Calculated properties

## Si(100)-(2×1) with one NH2 and one H coadsorbed on each dimer in a non-alternating arrangement along the row, F atom (bonded to Cl; accepting an H bond from N; one of 3 alike) of intact adsorbed ClF3, adsorbate coverage of 0.85 per nm²
HSE06 ΔSCF on r2SCAN+rVV10 geometries results
remark: at best metastable, as a reacted form is lower; less sure, as electrons probably drifted into a level that the hole pulls down
EB(F 1s) (adsorbate-free surface E_vac = 0, calibrated to one experimental line): 688.12 eV

## AlN(0001) with a 3:4 ratio of adsorbed F to top-layer Al, F atom (bonded to W; F-W 1.80 Å; one of 3 alike) of intact adsorbed WF6, adsorbate coverage of 1.00 per nm²
r2SCAN ΔSCF on r2SCAN+rVV10 geometries results
remark: its lab check passed, but had no case like this; the slab has an unscreened polarization field; the slab's own field lowers the top's lines by roughly 0.55 eV against the substrate's; a bond of the surface opens; less sure, as electrons probably drifted into a level that the hole pulls down
EB(F 1s) (adsorbate-free surface E_vac = 0, calibrated to one experimental line): 693.29 eV

## adsorbate-free wurtzite-type ZnO(10-10), F atom (in ClF2; bonded to Cl) of reacted ClF3 (split into ClF2 (on O and Zn) and F (on Zn)), adsorbate coverage of 0.75 per nm²
r2SCAN ΔSCF on r2SCAN+rVV10 geometries results
remark: its lab check passed, but had no case like this; other products may be lower; less sure, as electrons probably drifted into a level that the hole pulls down
EB(F 1s) (adsorbate-free surface E_vac = 0, calibrated to one experimental line): 690.30 eV

## amorphous HfO2 with a surface fluorine density of 6.7 nm⁻², surface F atom (bonded to Hf; 1.7 Å below the adsorbate-free surface's top heavy atom) beside intact adsorbed PH3, adsorbate coverage of 0.84 per nm²
PBEsol ΔSCF on r2SCAN+rVV10 geometries results
remark: its lab check passed, but had no case like this; one small patch, and a learned potential made the glass; the surface is metastable, as it has a lower form; a bond of the surface opens
EB(F 1s) (adsorbate-free surface E_vac = 0, calibrated to one experimental line): 690.34 eV

## bilayer of a-SiO2 on top of a-InGaZnO4, added F atom (bonded to 1 Si at 1.61 Å; 0.4 Å into the amorphous InGaZnO4 from the interface) at an O vacancy with added H and F (charge +2; 0.3 Å into the amorphous InGaZnO4 from the interface) in a stack
HSE06 ΔSCF results
remark: atoms' shifts narrowly missed their lab check; one small model of the interface; includes a wider rearrangement of the stack
F 1s BE vs. amorphous InGaZnO4 VBM (calibrated to one measured line): 684.39 eV